optB88-vdW gives AuLaO2 in Pnnm ((010) biaxial strain, ε = +0.5%) (remark: doubtful) a harmonic mean of the directional hole effective masses of 1.030 m₀.

DFT-r2SCAN predicts that Al2Co3Ti3 in R32 (lattice fixed to that of Mo3Co3Al2) has a mean NN distance of 2.455 angstrom and a Ti-site bond length averaged over the 12 nearest neighbours of 2.699 angstrom.

DFT-r2SCAN predicts that NiPd4Ru4 in I4/mmm (uniaxial [001] strain of +2%) has a mean atomic volume of 14.0 Å³/atom.

optB88-vdW gives ordered Rb1.5K0.5CaPb in Pm ((100) biaxial strain, ε = +1%) a calculated bandgap energy of 0.00 eV.

DFT-r2SCAN predicts that ReCsF6 in R-3m has a calculated bandgap energy of 0.00 eV.

HSE06@PBE predicts that ordered GeS0.5Te0.5 in R3m has a calculated minimum vertical band gap of 0.511 eV.

PET-MAD-S 1.6 (machine-learned potential) gives ordered Ba0.5Sr0.5InSb in P-3m1 a Hill shear modulus of 16.65 GPa, an E_Hill of 43.44 GPa, an elastic stiffness c11 of 66.23 GPa, an elastic stiffness c12 of 23.85 GPa, an elastic stiffness c13 of 28.33 GPa and an elastic stiffness c33 of 44.14 GPa.

rev-vdW-DF2 predicts that C5N4 in R3c ((11-20) biaxial strain, ε = +3%) has a median optical transition energy of 7.926 eV, an elastic strain energy of 1.221 meV/atom and a mean in-plane stress σ_∥ (positive = tensile) of 0.650 GPa.

MACE-MPA-0 (machine-learned potential) predicts that Fe5Ir in Cmmm has a B_0 of 192 GPa.

DFT-PBEsol predicts that GaFe5 in C2/m (in the ferromagnetic phase) has a mean atomic volume of 11.5 Å³/atom.

AM05 gives ordered W1.5Mo0.5TaAl in Pm a calculated bandgap energy of 0.00 eV.

PET-OMat-S (machine-learned potential) gives MnMoAs in P4/nmm (uniaxial [100] strain of -3%) a mean atomic volume of 15.5 Å³/atom.